Simulation summary

## 3C-silicon carbide, Mo-on-Si substitution, 3C polytype, charge +1, spin 1/2, about D2d symmetry, nucleus: C with 4 Si at 1.87 to 1.89 Å, 4.77 Å from the atom with the most spin, mean of 8 alike
HSE results
A(¹³C) principal value (smallest in magnitude): 2.30 MHz
principal ¹³C hyperfine coupling constant of intermediate magnitude: 2.34 MHz
principal ¹³C hyperfine coupling constant of largest magnitude: 3.45 MHz
core-polarization correction to the ¹³C Fermi-contact hyperfine coupling: -0.17 MHz

## cubic diamond (carbon), complex formed by a substitutional S dopant and a substitutional S dopant, charge +1, spin 1/2, about C2h symmetry, nucleus: C with 3 C at 1.51 to 1.55 Å and 1 S at 1.73 Å, 1.73 Å from the atom with the most spin, mean of 4 alike
HSE results
A(¹³C) principal value (smallest in magnitude): 96.0 MHz
principal ¹³C hyperfine coupling constant of intermediate magnitude: 97.1 MHz
principal ¹³C hyperfine coupling constant of largest magnitude: 126 MHz
core-polarization correction to the ¹³C Fermi-contact hyperfine coupling: -8.68 MHz